- formation of [Hg(CH3N5)(OH)(H2O)2]⁺ from [Hg(H2O)6]²⁺ and CH2N5⁻ with release of 3 H2O in aqueous solution, ligand, in any protonation state: 5-aminotetrazolate: ωB97M-V/C-PCM//B3LYP-D4 with no outer waters (remark: the same calculation in ωB97M-V/SMD missed its lab check) log stability constant (log₁₀ K) at 25 °C 16.9
- stepwise complex formation reaction [InF(H2O)5]²⁺ + F⁻ ⇌ [InF2(H2O)4]⁺ + H2O in aqueous medium: r²SCAN-D4/SMD//B3LYP-D4 with 12 explicit outer waters (remark: the same calculation in ωB97M-V/SMD missed its lab check; the method's mean absolute error on like measurements is 1.9 log units) log stability constant (log₁₀ K) at 25 °C 4.3
- the aqueous equilibrium [Co(H2O)6]²⁺ + SO3²⁻ ⇌ [Co(SO3)(H2O)5] + H2O, ligand, in any protonation state: sulfite: r²SCAN-D4/SMD//B3LYP-D4 with no outer waters (remark: the same calculation in ωB97M-V/SMD missed its lab check; the method's mean absolute error on like measurements is 8.8 log units) log stability constant (log₁₀ K) at 25 °C 17.2
- conversion of aqueous [Ba(H2O)9]²⁺ to [Ba(C2H4NO2)(H2O)8]⁺ by uptake of C2H4NO2⁻ and loss of H2O, ligand, in any protonation state: glycinate: PBE0-D3(BJ)/SMD//B3LYP-D4 with 12 explicit outer waters (remark: the same calculation in ωB97M-V/SMD missed its lab check; the method's mean absolute error on like measurements is 2.2 log units) log stability constant (log₁₀ K) at 25 °C -0.1
- stepwise complex formation reaction [Fe(H2O)6]²⁺ + F⁻ ⇌ [FeF(H2O)5]⁺ + H2O in aqueous medium: PBE0-D3(BJ)/SMD//B3LYP-D4 with no outer waters (remark: the same calculation in ωB97M-V/SMD missed its lab check; the method's mean absolute error on like measurements is 8.8 log units) log stability constant (log₁₀ K) at 25 °C 15.5
- reaction [Ni(C2O4)(H2O)4] + C2O4²⁻ ⇌ [Ni(C2O4)2(H2O)2]²⁻ + 2 H2O in aqueous solution, ligand, in any protonation state: oxalate: ωB97M-V/SMD//B3LYP-D4 with no outer waters (remark: this method missed its lab check; the method's mean absolute error on like measurements is 8.1 log units) log stability constant (log₁₀ K) at 25 °C 10.7, standard reaction Gibbs energy at 25 °C -61.3 kJ mol⁻¹
- reaction of [Ni(H2O)6]²⁺ with C2H7NO in water to give [Ni(C2H7NO)(H2O)4]²⁺ and 2 H2O, ligand, in any protonation state: ethanolamine: r²SCAN-D4/SMD//B3LYP-D4 with no outer waters (remark: the same calculation in ωB97M-V/SMD missed its lab check; the method's mean absolute error on like measurements is 8.8 log units) log stability constant (log₁₀ K) at 25 °C 8.5
- the aqueous equilibrium [Co(H2O)6]²⁺ + C6H4O2²⁻ ⇌ [Co(C6H4O2)(H2O)4] + 2 H2O, ligand, in any protonation state: catecholate: PBE0-D3(BJ)/SMD//B3LYP-D4 with no outer waters (remark: the same calculation in ωB97M-V/SMD missed its lab check; the method's mean absolute error on like measurements is 8.8 log units) log stability constant (log₁₀ K) at 25 °C 23.8
- formation of [Cu(C4H4NO2)(H2O)4]⁺ from [Cu(H2O)6]²⁺ and C4H4NO2⁻ with release of 2 H2O in aqueous solution, ligand, in any protonation state: succinimidate: PBE0-D3(BJ)/SMD//B3LYP-D4 with no outer waters (remark: the same calculation in ωB97M-V/SMD missed its lab check; the method's mean absolute error on like measurements is 8.8 log units) log stability constant (log₁₀ K) at 25 °C 15.6
- binding of C4H4O4²⁻ to [Cu(H2O)6]²⁺ yielding [Cu(C4H4O4)(H2O)5] + H2O in aqueous solution, ligand, in any protonation state: succinate: PBE0-D3(BJ)/SMD//B3LYP-D4 with 12 explicit outer waters (remark: the same calculation in ωB97M-V/SMD missed its lab check; the method's mean absolute error on like measurements is 2.2 log units) log stability constant (log₁₀ K) at 25 °C 7.9
- MnCl2(H2O)4(aq) + Cl⁻ = MnCl3(H2O)2⁻ + 2 H2O: PBE0-D3(BJ)/SMD//B3LYP-D4 with 12 explicit outer waters (remark: the same calculation in ωB97M-V/SMD missed its lab check; the method's mean absolute error on like measurements is 2.2 log units) log stability constant (log₁₀ K) at 25 °C -2.8
- [Au(H2O)4]³⁺(aq) + C3H4N2(aq) ⇌ [Au(C3H4N2)(H2O)3]³⁺(aq) + H2O, ligand, in any protonation state: pyrazole: r²SCAN-D4/SMD//B3LYP-D4 with no outer waters (remark: the same calculation in ωB97M-V/SMD missed its lab check; the method's mean absolute error on like measurements is 8.8 log units) log stability constant (log₁₀ K) at 25 °C 16.0
- aqueous equilibrium [Fe(H2O)6]³⁺ + C2H4O7P2⁴⁻ ⇌ [Fe(C2H5O7P2)(OH)(H2O)3]⁻ + 2 H2O, ligand, in any protonation state: 1-hydroxyethane-1,1-diphosphonate: ωB97M-V/SMD//B3LYP-D4 with 12 explicit outer waters (remark: this method missed its lab check; the method's mean absolute error on like measurements is 1.8 log units) log stability constant (log₁₀ K) at 25 °C 21.7, standard reaction Gibbs energy at 25 °C -123.7 kJ mol⁻¹
- formation of [Pd(C2H4NO2)(H2O)2]⁺ from [Pd(H2O)4]²⁺ and C2H4NO2⁻ with release of 2 H2O in aqueous solution, ligand, in any protonation state: glycinate: ωB97M-V/SMD//B3LYP-D4 with 12 explicit outer waters plus a DLPNO-CCSD(T) correction found without them (remark: the same calculation in ωB97M-V/SMD missed its lab check; the method's mean absolute error on like measurements is 2.3 log units; a structure keeps a stray imaginary mode) log stability constant (log₁₀ K) at 25 °C 18.3
- aqueous-phase ligand substitution step [Zn(NH2OH)(H2O)5]²⁺ + NH2OH ⇄ [Zn(NH2OH)2(H2O)4]²⁺ + H2O, ligand, in any protonation state: hydroxylamine: ωB97M-V/SMD//B3LYP-D4 with 12 explicit outer waters plus a DLPNO-CCSD(T) correction found without them (remark: the same calculation in ωB97M-V/SMD missed its lab check; the method's mean absolute error on like measurements is 2.3 log units) log stability constant (log₁₀ K) at 25 °C 3.8
- aqueous-phase ligand substitution step [Ru(H2O)6]²⁺ + C3H4N2 ⇄ [Ru(C3H4N2)(H2O)5]²⁺ + H2O, ligand, in any protonation state: imidazole: ωB97M-V/SMD//B3LYP-D4 with 12 explicit outer waters (remark: this method missed its lab check; the method's mean absolute error on like measurements is 1.8 log units; a structure keeps a stray imaginary mode) log stability constant (log₁₀ K) at 25 °C 9.8, standard reaction Gibbs energy at 25 °C -55.7 kJ mol⁻¹
- complex formation in water (C2H4NO2⁻ + [Ga(H2O)6]³⁺ ⇌ [Ga(C2H4NO2)(H2O)4]²⁺ + 2 H2O), ligand, in any protonation state: glycinate: r²SCAN-D4/SMD//B3LYP-D4 with 12 explicit outer waters (remark: the same calculation in ωB97M-V/SMD missed its lab check; the method's mean absolute error on like measurements is 1.9 log units) log stability constant (log₁₀ K) at 25 °C 8.4
- formation of [Ga(C2H6O2)(H2O)4]³⁺ from [Ga(H2O)6]³⁺ and C2H6O2 in aqueous solution with release of 2 H2O, ligand, in any protonation state: ethylene glycol: ωB97M-V/C-PCM//B3LYP-D4 with no outer waters (remark: the same calculation in ωB97M-V/SMD missed its lab check) log stability constant (log₁₀ K) at 25 °C -0.1
- stepwise complex formation reaction [Co(H2O)6]²⁺ + I⁻ ⇌ [CoI(H2O)5]⁺ + H2O in aqueous medium: ωB97M-V/SMD//B3LYP-D4 with no outer waters (remark: this method missed its lab check; the method's mean absolute error on like measurements is 8.1 log units) log stability constant (log₁₀ K) at 25 °C 3.2, standard reaction Gibbs energy at 25 °C -18.3 kJ mol⁻¹
- [Ir(H2O)6]³⁺(aq) + NH3(aq) ⇌ [Ir(NH3)(H2O)5]³⁺(aq) + H2O: ωB97M-V/C-PCM//B3LYP-D4 with no outer waters (remark: the same calculation in ωB97M-V/SMD missed its lab check) log stability constant (log₁₀ K) at 25 °C 17.0
- conversion of aqueous [Zn(H2O)6]²⁺ to [Zn(C6H5O)(H2O)5]⁺ by uptake of C6H5O⁻ and loss of H2O, ligand, in any protonation state: phenolate: r²SCAN-D4/SMD//B3LYP-D4 with 12 explicit outer waters (remark: the same calculation in ωB97M-V/SMD missed its lab check; the method's mean absolute error on like measurements is 1.9 log units) log stability constant (log₁₀ K) at 25 °C 2.5
- [Al(H2O)6]³⁺ + C6H12NO4⁻ ⇌ [Al(C6H13NO4)(OH)(H2O)4]²⁺ + H2O in water, ligand, in any protonation state: bicinate: PBE0-D3(BJ)/SMD//B3LYP-D4 with 12 explicit outer waters (remark: the same calculation in ωB97M-V/SMD missed its lab check; the method's mean absolute error on like measurements is 2.2 log units) log stability constant (log₁₀ K) at 25 °C 10.8
- formation of [Co(C3H6NO3)(H2O)4]⁺ from [Co(H2O)6]²⁺ and C3H6NO3⁻ with release of 2 H2O in aqueous solution, ligand, in any protonation state: L-serinate: r²SCAN-D4/SMD//B3LYP-D4 with 12 explicit outer waters (remark: the same calculation in ωB97M-V/SMD missed its lab check; the method's mean absolute error on like measurements is 1.9 log units) log stability constant (log₁₀ K) at 25 °C 10.2
- conversion of aqueous [Ce(HO2)2(H2O)5]²⁺ to [Ce(HO2)3(H2O)4]⁺ by uptake of HO2⁻ and loss of H2O, ligand, in any protonation state: peroxide: ωB97M-V/SMD//B3LYP-D4 with 12 explicit outer waters (remark: this method missed its lab check; the method's mean absolute error on like measurements is 1.8 log units) log stability constant (log₁₀ K) at 25 °C 8.1, standard reaction Gibbs energy at 25 °C -46.3 kJ mol⁻¹